DFT results

## orthorhombic Ba1 O2 Pd1 (Pnma)
an optimally tuned hybrid (PBE-based) results
tuned fraction of short-range exact exchange: 24.3 %
spatial spread of the Wannier orbital on which the hybrid functional is tuned: 1.26 Å²

## trigonal Cd4 O9 Ta2 (P-3c1)
an optimally tuned hybrid (PBE-based) results
tuned fraction of short-range exact exchange: 23.2 %
spatial spread of the Wannier orbital on which the hybrid functional is tuned: 1.55 Å²

## YAlO3 (Pnma)
an optimally tuned hybrid (PBE-based) results
tuned fraction of short-range exact exchange: 30.7 %
spatial spread of the Wannier orbital on which the hybrid functional is tuned: 1.07 Å²

## WTeO6 (Imma)
an optimally tuned hybrid (PBE-based) results
tuned fraction of short-range exact exchange: 25.4 %
spatial spread of the Wannier orbital on which the hybrid functional is tuned: 0.85 Å²